DFT results

| Crystal | Space group | System | Theory | Remark | Result |
|---|---|---|---|---|---|
| Y2NBi | P4/nmm | +4.5% shear strain between [100] and [001] | rMS-RPBEl | - | D(E) averaged from about 0.2 eV below to about 0.2 eV above EF 0.082 states/eV per atom |
| Nb6FeSb2 | P-62m | - | HISS | - | D(E) averaged from about 0.2 eV below to about 0.2 eV above EF 0.449 states/eV per atom |
| Co2Ga3 | P-3m1 | uniaxial strain ε = -1% along [0001] | r²SCAN | - | D(E) averaged from about 0.2 eV below to about 0.2 eV above EF 0.801 states/eV per atom; ΔE vs. the undeformed cell 1.449 meV per atom; tension-positive uniaxial stress -3.215 GPa |
| CrPt6Sn | P4/mmm | - | r²SCAN | - | D(E) averaged from about 0.2 eV below to about 0.2 eV above EF 1.018 states/eV per atom; spin polarization near the Fermi level 45.00 %; max. atomic spin moment ms 3.064 μB |
| V5MnFe4 | P4/mmm | - | GGA-PBEsol | - | D(E) averaged from about 0.2 eV below to about 0.2 eV above EF 1.192 states/eV per atom; spin polarization near the Fermi level 57.01 %; max. atomic spin moment ms 0.952 μB |
| Co4Ag3 | I4/mmm | lattice fixed to that of Ir4Ag3 | r²SCAN | - | D(E) averaged from about 0.2 eV below to about 0.2 eV above EF 0.588 states/eV per atom; spin polarization near the Fermi level -56.06 %; max. atomic spin moment ms 2.012 μB |
| Zr3AlO | Cmcm | (001) biaxial strain, ε = +1% | r²SCAN | - | D(E) averaged from about 0.2 eV below to about 0.2 eV above EF 0.506 states/eV per atom; ΔE vs. the undeformed cell 2.631 meV per atom; average in-plane stress (tensile positive) 2.471 GPa |
| TiWMoCo | Imm2 | lattice fixed to that of TiNbMoCo | GGA-PBEsol | - | D(E) averaged from about 0.2 eV below to about 0.2 eV above EF 1.067 states/eV per atom; mean Fermi velocity ⟨vF⟩ 3.063 10⁵ m/s; spin polarization near the Fermi level 6.08 %; polycrystalline shear modulus in the Voigt-Reuss-Hill approximation 66.48 GPa; Young's modulus E in the Hill approximation 178.6 GPa; max. atomic spin moment ms 0.914 μB |
| Y2Mn3FeSi4 | P-4m2 | [001], [110] shear strain component = +4.5% | r²SCAN | - | D(E) averaged from about 0.2 eV below to about 0.2 eV above EF 0.529 states/eV per atom; spin polarization near the Fermi level -29.26 %; max. atomic spin moment ms 2.455 μB |
| antiperovskite Sc3InN | Pm-3m | at 6 GPa | LDA | - | D(E) averaged from about 0.2 eV below to about 0.2 eV above EF 0.449 states/eV per atom |
| Co4Ga3Sn | P4/mmm | +1.5% strain along the [100] axis, no transverse cell relaxation | MS2 | - | D(E) averaged from about 0.2 eV below to about 0.2 eV above EF 0.520 states/eV per atom |
| Fe3N2 | R-3c | - | AM05 | - | D(E) averaged from about 0.2 eV below to about 0.2 eV above EF 1.224 states/eV per atom |
| Ta2VWC3 | Cm | - | GGA-PBEsol | - | D(E) averaged from about 0.2 eV below to about 0.2 eV above EF 0.338 states/eV per atom |
| Pd2NiSn | P4/mmm | - | GGA-PBEsol | doubtful: the average over energy may be far from the value at the Fermi level itself, and can even change the other way | D(E) averaged from about 0.2 eV below to about 0.2 eV above EF 0.468 states/eV per atom |
| Ca2Mo2NO5 | P4/mmm | - | vdW-DF3-opt1 | - | D(E) averaged from about 0.2 eV below to about 0.2 eV above EF 0.235 states/eV per atom |
| ordered Sc2S0.5Se2.5 | C2/m | - | GGA-PBEsol | - | D(E) averaged from about 0.2 eV below to about 0.2 eV above EF 0.156 states/eV per atom |